First-principles data

formula  symmetry  system  method  remark  result
SiO2/4H-SiC stack with (0001) and (000-1) interfaces  -  O atom (bonded to 1 Si at 1.53 Å; 0.0 Å from the defect's centre; 3.4 Å into the amorphous SiO2 from the interface at the Si face (0001) of 4H-SiC) at an O dangling bond (backed by one Si) (charge -1; 3.4 Å into the amorphous SiO2 from the interface at the Si face (0001) of 4H-SiC) in a stack  HSE06 ΔSCF  atoms' shifts narrowly missed their lab check; one small model of the interface  ΔEB(O 1s) relative to the same atom in the defect-free system -4.84 eV
Ga2O3 in the amorphous phase  -  O atom (neighbours Ga at 1.83 Å (which has 4 O), Ga at 1.87 Å (4 O), Ga at 1.92 Å (5 O)), pristine, quenched model 2  LAK ΔSCF on r2SCAN geometries  not checked against measurements; a learned potential made the glass  XPS chemical shift ΔEb of the O 1s level relative to its mean in the defect-free film -0.07 eV
ZrO2(-111) (monoclinic, hydroxylated, bridging OH at 4.5 nm⁻²)  -  O atom (bonded to H and C, and to Zr of the surface; donating an H bond to O) of intact adsorbed HCOOH, adsorbate coverage of 0.75 per nm²  PBEsol ΔSCF on r2SCAN+rVV10 geometries  not checked against measurements; at best metastable, as a reacted form is lower; a bond of the surface opens  O 1s binding energy shift relative to O bonded to H and C in gas-phase HCOOH -3.48 eV
amorphous In-Ga-Zn oxide (In:Ga:Zn = 1:3:6)  -  O atom (of a hydroxyl; neighbours Zn at 1.96 Å (which has 4 O), Zn at 1.96 Å (5 O); H at 0.974 Å; 0.97 Å from the defect) at interstitial H (charge -1; as a hydroxyl; nearest metals Zn at 2.4 Å, Zn at 2.4 Å, Zn at 2.6 Å, Zn at 2.7 Å and In at 2.7 Å)  LAK ΔSCF on r2SCAN geometries  a learned potential made the glass; it may ionize in a larger cell; metals trap two of the electrons, and in HSE06 such forms are almost never as stable as charge +1; without the cell's charged background, about 0.2 eV higher per unit of positive charge  XPS chemical shift ΔEb of the O 1s level relative to its mean in the defect-free film 0.90 eV
quartz (SiO2)  No. 154  As_Si–O_i, charge +1, atom: O with 1 O at 1.48 Å and 1 As at 1.73 Å, part of the defect  r2SCAN ΔSCF  such values missed their lab check; less sure, as charge may have moved towards the hole  O 1s core-level binding energy shift from the defect-free crystal 2.92 eV; ΔEB(O 1s) due to final-state effects (vs. the pristine host) -1.15 eV
amorphous HfO2/amorphous SiO2 heterostructure  -  O atom (bonded to 3 Hf at 2.00 to 2.65 Å; 3.8 Å from the defect's centre; 4.2 Å into the amorphous HfO2 from the interface) at a regular Hf atom (as a self-trapping site) (charge -2; 2.0 Å into the amorphous HfO2 from the interface) in a stack  r2SCAN ΔSCF on HSE06 geometries  atoms' shifts narrowly missed their lab check; one small model of the interface; includes a wider rearrangement of the stack  ΔEB(O 1s) relative to the same atom in the defect-free system -0.70 eV
amorphous Al2O3/amorphous InGaZn4O7 heterostructure  -  O atom (bonded to 2 Al at 1.84 to 1.89 Å and 1 Zn at 1.87 Å; 3.2 Å from the defect's centre; 0.3 Å into the amorphous Al2O3 from the interface) at C on O's site with added H (charge +3; 1.8 Å into the amorphous InGaZn4O7 from the interface) in a stack  PBEsol ΔSCF on HSE06 geometries  atoms' shifts narrowly missed their lab check; one small model of the interface; includes a wider rearrangement of the stack; a lower structure may be missing  ΔEB(O 1s) relative to the same atom in the defect-free system 0.24 eV; O 1s chemical shift due to initial-state effects, relative to the same atom in the defect-free system 0.30 eV; screening part of the defect-induced O 1s core-level shift (same atom, with vs. without the defect) -0.06 eV
low-density a-InGaZnO4 model with ρ = 5.24 g·cm⁻³  -  O atom (of a hydroxyl; neighbours Ga at 2.02 Å (which has 5 O), In at 2.18 Å (5 O); H at 1.002 Å; 1.0 Å from the defect) at interstitial H (charge -1; as a hydroxyl; nearest metals Ga at 2.5 Å, In at 2.6 Å, In at 2.9 Å, Ga at 2.9 Å and In at 3.0 Å)  LAK ΔSCF on r2SCAN geometries  a learned potential made the glass; metals trap two of the electrons, and in HSE06 such forms are almost never as stable as charge +1; includes a lasting rearrangement of the glass; without the cell's charged background, about 0.2 eV higher per unit of positive charge  XPS chemical shift ΔEb of the O 1s level relative to its mean in the defect-free film 0.82 eV
amorphous ternary oxide containing indium and gallium in a mole ratio of 2 to 1  -  O atom (of a hydroxyl; neighbours Ga at 1.95 Å (which has 5 O), Ga at 2.03 Å (6 O), In at 2.32 Å (5 O); H at 0.994 Å; 0.99 Å from the defect) at interstitial H (charge +1; as a hydroxyl; nearest metals Ga at 2.5 Å, Ga at 2.6 Å, Ga at 2.6 Å, In at 2.8 Å and In at 2.9 Å)  r2SCAN ΔSCF  a learned potential made the glass; without the cell's charged background, about 0.2 eV higher per unit of positive charge  XPS chemical shift ΔEb of the O 1s level relative to its mean in the defect-free film 2.08 eV
amorphous indium gallium zinc oxide with an atomic ratio of In:Ga:Zn = 2:1:1  -  O atom (of those within 4 Å) whose 1s level changes most at an O vacancy holding one H (charge -1; with two electrons trapped on metals)  HSE06 ΔSCF on r2SCAN geometries  not checked against measurements; a learned potential made the glass; without the cell's charged background, about 0.2 eV higher per unit of positive charge; most sites may ionize in a larger cell; some sites aren't minima in HSE06; some sites include a lasting rearrangement of the glass; most sites are probably less stable than at charge +1  avg. ΔBE(O 1s) (17 sites, vs. mean O BE of the defect-free film) -0.15 eV; XPS binding-energy shift of O 1s from the oxygen average in the defect-free film (lowest value among 17 sites) -1.02 eV; O 1s chemical shift with respect to the average O 1s binding energy in the defect-free film, highest of 17 sites 0.64 eV; O 1s XPS binding energy shift from the oxygen average of the defect-free film, mean of the 4 sites coordinated to 2 In and 1 Ga 0.12 eV; O 1s ⟨ΔEb⟩ over the 3 sites with bonds to 3 In (zero at the mean O binding energy of the film without defects) -0.81 eV
amorphous In-Ga oxide (In:Ga = 3:1)  -  O atom (neighbours Ga at 1.83 Å (which has 4 O), In at 2.11 Å (5 O), In at 2.19 Å (6 O)), defect-free, quenched sample 1  HSE06 ΔSCF on r2SCAN geometries  not checked against measurements; a learned potential made the glass  XPS chemical shift ΔEb of the O 1s level relative to its mean in the defect-free film 0.58 eV
amorphous indium gallium zinc oxide with an atomic ratio of In:Ga:Zn = 5:1:6  -  O atom (neighbours Zn at 1.95 Å (which has 4 O), Zn at 1.98 Å (4 O), Zn at 1.99 Å (3 O), Zn at 2.00 Å (4 O); 2.34 Å from the defect) at an O vacancy (charge 0; the missing O was bonded to 1 In and 3 Zn; nearest metals In at 1.5 Å, Zn at 1.8 Å, Zn at 1.9 Å, Zn at 2.6 Å and Zn at 3.0 Å)  LAK ΔSCF on r2SCAN geometries  not checked against measurements; a learned potential made the glass  XPS chemical shift ΔEb of the O 1s level relative to its mean in the defect-free film 0.33 eV
amorphous indium gallium zinc oxide with an atomic ratio of In:Ga:Zn = 1:1:2  -  O atom (neighbours Ga at 1.83 Å (which has 4 O), Zn at 1.87 Å (4 O), Zn at 1.93 Å (4 O)), pristine, quenched model 4  HSE06 ΔSCF on r2SCAN geometries  not checked against measurements; a learned potential made the glass  XPS chemical shift ΔEb of the O 1s level relative to its mean in the defect-free film 0.02 eV
amorphous In-Ga-Zn oxide (In:Ga:Zn = 2:1:3)  -  hydroxyl's O at interstitial H (charge -1; with two electrons trapped on metals)  LAK ΔSCF on r2SCAN geometries  a learned potential made the glass; without the cell's charged background, about 0.2 eV higher per unit of positive charge; most sites may ionize in a larger cell; most sites include a lasting rearrangement of the glass; most sites are probably less stable than at charge +1  avg. ΔBE(O 1s) (8 sites, vs. mean O BE of the defect-free film) 0.91 eV; XPS binding-energy shift of O 1s from the oxygen average in the defect-free film (lowest value among 8 sites) -0.04 eV; O 1s chemical shift with respect to the average O 1s binding energy in the defect-free film, highest of 8 sites 1.48 eV
bare Rh(111)  -  O atom (bonded to H and C, and to Rh of the surface) of intact adsorbed MeOH, coverage 1.01 per nm²  RPBE ΔSCF on r2SCAN+rVV10 geometries  not checked against measurements  core-level O 1s binding-energy shift (relative to O bonded to H and C in gaseous MeOH, after adding the adsorbate-free surface's work function) -1.16 eV
hydroxylated monoclinic HfO2 (-111) facet with 2.3 terminal OH and 2.3 μ-OH groups per nm²  -  O atom (in Cl3MoO; bonded to Mo) of the adsorbed product of the step O-H* + MoOCl4 → O-MoOCl3* + HCl, adsorbate coverage of 0.76 per nm²  r2SCAN ΔSCF on r2SCAN+rVV10 geometries  not checked against measurements; the product may have lower forms; less sure, as electrons probably drifted into a level that the hole pulls down  O 1s XPS chemical shift referenced to the O atom bonded to Mo in the free MoOCl4 molecule -3.00 eV; O 1s core-level shift minus its initial-state part, relative to O bonded to Mo in gas-phase MoOCl4 -1.13 eV